Calculated properties

Q: What does DFT (r2SCAN) give for an H interstitial near the interface of pseudomorphic Al₀.₂₅Ga₀.₇₅N with GaN(0001) (2.5 Å into the Al0.25Ga0.75N from interface 1, the Ga face, (0001), of GaN against Al0.25Ga0.75N, bonded to 1 Ga + 1 N at charge +1, bonded to 1 Al + 2 Ga at charge -1, Fermi level at the VBM of GaN, against H2 molecules) (remark: one site in one model; its depth differs with its charge; not checked against measurements)?
A: The formation energy (charge +1) is -0.02 eV.

Q: What does DFT (r2SCAN) give for an O atom (bonded to 1 Ga and 2 Zn; 2.64 Å from the defect) at an O vacancy holding one H (charge -1; as H on metal; the missing O was bonded to 1 In and 2 Ga; nearest metals Ga at 1.6 Å, In at 2.1 Å, Ga at 2.5 Å, Zn at 3.4 Å and In at 3.5 Å) in underdense amorphous InGaZnO₄ of density 5.53 g/cm³ (remark: not checked against measurements; a learned potential made the glass; metals trap two of the electrons, and in HSE06 such forms are almost never as stable as charge +1; includes a lasting rearrangement of the glass; without the cell's charged background, about 0.2 eV higher per unit of positive charge; with the core hole its sign may differ)?
A: The initial-state O 1s binding-energy shift (relative to its element's mean in the defect-free film) is -0.41 eV and the initial-state O 1s binding-energy shift (relative to the same atom without the defect) is -0.30 eV.

Q: What does r2SCAN-D4//ωB97X-D3(BJ) give for the gas-phase dissociative ionization e⁻ + HfCpF → HfF + Cp⁺ + 2 e⁻ (remark: not checked against measurements)?
A: The thermochemical threshold energy at 0 K is 12.57 eV.

Task: estimate the ωB97M-V without VV10//ωB97X-D3(BJ) result for gaseous IF (name: iodine monofluoride) (remark: not checked against measurements).
Answer: mean static electronic polarizability 5.11 Å³

Task: estimate the hybrid DFT (HSE06) result for Ru on Hf's site in monoclinic HfO2 (P21/c).
Answer: emission width at 300 K (electron capture at charge 0) 0.64 eV

Task: estimate the r2SCAN-D4//PBE0-D3(BJ) result for the gas-phase reaction GaMe(OMe)2 → GaMe(OMe) + OMe (remark: not checked against measurements).
Answer: bond dissociation enthalpy at 298 K 349.7 kJ/mol

Q: What does transition-state theory on rev-vdW-DF2//r2SCAN+rVV10 give for Mo(C6H6)2 adsorbed on a full inhibitor layer of acetic acid (bound by AcOH + OH* → C2H3O2* + H2O; 3.4 per nm²) on a-SiO₂ (4.1 OH/nm²) (lateral cell area 1.45 nm², under 10 Pa of gas) (remark: not checked against measurements; a structure isn't fully relaxed; one patch of a glass that a learned potential made; the slab has a lower form; with estimated vibrations)?
A: The log10 of the equilibrium fractional coverage by the intact molecule, ignoring reactions (250 °C) is -7.3.

Q: What does rev-vdW-DF2//r2SCAN+rVV10 give for the reaction AlEt3 → AlEt2* + Et* (AlEt3 = triethylaluminium) at a full inhibitor layer of aniline (bound by aniline → C6H6N* + ½ H2; 2.6 per nm²) on bare molybdenum(110) (1.54 nm² supercell) (remark: not checked against measurements; from a constrained structure, not a true saddle; the inhibitors move aside, over an unknown barrier; the true top may be higher)?
A: The transition-state energy (relative to the separated reactants) is 2.05 eV, the activation barrier (from the adsorbed state) is 2.96 eV and the shift of the transition-state energy by the inhibitor (inhibited less uninhibited surface, each at its best site) is 4.21 eV.

Q: What does PBE0-D3(BJ) give for gaseous Y(iPr-amd)3 (iPr-amd: N,N'-diisopropylacetamidinato)?
A: The dipole moment is 0.78 D, the HOMO energy is -5.39 eV, the calculated HOMO-LUMO gap is 5.12 eV, the zero-point energy is 1922.3 kJ/mol, the standard entropy at 298 K is 986 J/(mol K) and the harmonic wavenumber of the strongest infrared band is 1571 cm-1.

Task: estimate the DLPNO-CCSD(T)/CBS//B3LYP-D4 plus ωB97M-V/SMD solvation result for the aqueous reaction Si(CH3)3(OSi(OH)3) + H3PO4 → Si(CH3)3(OP(O)(OH)2) + Si(OH)4 (1 M undissociated species in pure water, implicit solvent only) (remark: checked against only a few measurements).
Answer: Gibbs energy of reaction at 25 °C -4.0 kJ/mol

Task: estimate the transition-state theory on RPBE//r2SCAN+rVV10 result for the ligand transfer F* + BBr3 → Br* + BFBr2, which hands Br to a top Al atom (originally bonded to 3 O and 3 F) on fluorinated α-Al2O3(0001), with 15.3 F per nm² (1.37 nm² cell) (remark: r2SCAN+rVV10 missed its lab check on barriers; a surface atom is also pulled from its site).
Answer: log10 of the rate of crossing the barrier in s⁻¹ (from the gas at 1 Torr, per free site, 150 °C) -35.3, log10 of the rate of crossing the barrier in s⁻¹ (from the gas at 1 Torr, per free site, 250 °C) -28.3 and log10 of the rate of crossing the barrier in s⁻¹ (from the gas at 1 Torr, per free site, 350 °C) -23.5

Task: estimate the HSE06 on r2SCAN geometries result for a Zn atom (neighbours O at 1.90, 1.93, 1.99 and 2.00 Å; nearest metal Zn at 2.74 Å; 4.1 Å from the defect) at an O vacancy holding one H (charge 0; as H on metal; the missing O was bonded to 1 Ga and 3 Zn; nearest metals Ga at 1.7 Å, Zn at 2.0 Å, Zn at 2.0 Å, Zn at 2.2 Å and Zn at 3.1 Å) in gallium zinc oxide (amorphous, 1 Ga per 5 Zn) (remark: not checked against measurements; a learned potential made the glass; the isotropic part lacks core polarization; this form is never the stable one in HSE06).
Answer: isotropic ⁶⁷Zn hyperfine coupling 10.5 MHz, principal ⁶⁷Zn hyperfine value (smallest in size) 9.8 MHz, principal ⁶⁷Zn hyperfine value (middle in size) 10.0 MHz and principal ⁶⁷Zn hyperfine value (largest in size) 11.7 MHz

Q: What does transition-state theory on ωB97M-V//PBE0-D3(BJ) give for the gas-phase reaction SiCl3(NHtBu) → SiCl3(NH2) + Me2C=CH2 (remark: not checked against measurements)?
A: The log10 of the high-pressure rate constant in s⁻¹ (200 °C) is -16.3, the log10 of the high-pressure rate constant in s⁻¹ (300 °C) is -11.0 and the log10 of the high-pressure rate constant in s⁻¹ (400 °C) is -7.3.

Task: estimate the transition-state theory on r2SCAN+rVV10 result for the reaction C6H6N* + H2O → aniline + OH* at a full inhibitor layer of aniline (bound by aniline → C6H6N* + ½ H2; 1.9 per nm²) on bare ruthenium(0001) (lateral cell area 1.57 nm², under 10 Pa of gas) (remark: this method missed its lab check on layers' densities and losses).
Answer: log10 of the rate constant of desorption of the gaseous product in s⁻¹ (250 °C) -10.4 and log10 of the reaction probability per collision (250 °C) -18.2

Task: estimate the r2SCAN+rVV10 result for (Ga, Lu)-codoped w-AlN with Ga on 8.33% and Lu on 8.33% of cation sites (no applied stress, one SQS realization with cell contents Al₄₀Ga₄Lu₄N₄₈).
Answer: longitudinal sound speed along c at open circuit 9.19 km/s

Task: estimate the transition-state theory with Eckart tunneling on r2SCAN-D4//ωB97X-D3(BJ) result for the gas-phase formation of MoH(O)₂F and SiHCl₂F from MoO₂F₂ and SiH₂Cl₂ via ligand exchange (remark: not checked against measurements).
Answer: log10 of the rate constant in cm³ molecule⁻¹ s⁻¹ (100 °C, high-pressure limit) -24.3, log10 of the rate constant in cm³ molecule⁻¹ s⁻¹ (200 °C, high-pressure limit) -22.4, log10 of the rate constant in cm³ molecule⁻¹ s⁻¹ (300 °C, high-pressure limit) -21.1 and log10 of the rate constant in cm³ molecule⁻¹ s⁻¹ (400 °C, high-pressure limit) -20.1